{"compound": "ZrTiPd", "space_group": "P4/mmm", "method": "DFT (r2SCAN)", "ab-plane electron-phonon resistivity at 300 K [μΩ-cm]": 30.62, "ρ_c (phonon-limited, 300 K) [μΩ-cm]": 47.59, "electron-phonon coupling strength λ": 0.533, "electronic MFP λ_e (T = 300 K) [nm]": 4.938}
{"compound": "GaCuMn", "space_group": "P63/mmc", "method": "DFT-PBEsol", "DOS near E_F (about ±0.2 eV) [states/eV per atom]": 0.580, "spin polarization near E_F [%]": -32.46, "polycrystalline shear modulus in the Voigt-Reuss-Hill approximation [GPa]": 72.40, "Young's modulus (Voigt–Reuss–Hill average) [GPa]": 184.4, "second-order elastic constant C11 [GPa]": 251.6, "second-order elastic constant C12 [GPa]": 103.9}
{"compound": "AlAg2Pd2", "space_group": "I4/mmm", "system": "strained +1.5% in shear between [100] and [001]", "method": "PET-OMat-S (machine-learned potential)", "strain energy per atom [meV per atom]": 0.605, "σ_shear [GPa]": 0.809}
{"compound": "M'-type yttrium orthotantalate", "method": "hybrid DFT (HSE06)", "lowest zone-center optical phonon frequency (negative if imaginary) [cm⁻¹]": 116.7}
{"compound": "Al4SrBaS4Se4", "space_group": "C222", "system": "external pressure of 4 GPa", "method": "HSE12", "lowest zone-center optical phonon frequency (negative if imaginary) [cm⁻¹]": 33.25}
{"compound": "Ga4CuAg", "space_group": "P4/mmm", "method": "r2SCAN+D3(BJ)", "DOS near E_F (about ±0.2 eV) [states/eV per atom]": 0.263}
{"compound": "ZnCdMg2Te4", "space_group": "Pmm2", "system": "strained +1.12% in shear between [010] and [100]", "method": "DFT-PBEsol", "strain energy per atom [meV per atom]": 0.108, "σ_shear [GPa]": 0.096}
{"compound": "Ga3PSb2", "space_group": "Pmm2", "method": "TM", "remark": "doubtful: the gap is so narrow that the bands may be crossed or inverted", "calculated lowest direct bandgap [eV]": 0.107}